AgTi (P4/nmm) by PBE+SOC → density of states N(E) averaged over approximately E$_{F}$ ± 0.2 eV 0.564 states/eV per atom, ⟨v$_{F}$⟩ 4.111 10⁵ m/s
PtCo$_{3}$Fe$_{4}$ (Cmmm), ε_[010] = +2%, uniaxial by DFT (PBEsol) → density of states N(E) averaged over approximately E$_{F}$ ± 0.2 eV 0.916 states/eV per atom, spin polarisation of the electronic states near the Fermi level -63.65 %, highest spin moment of any atom 2.740 μ_B, energy difference ΔE with respect to the unstrained lattice 1.974 meV atom⁻¹, applied uniaxial stress (σ > 0 for tension) 2.309 GPa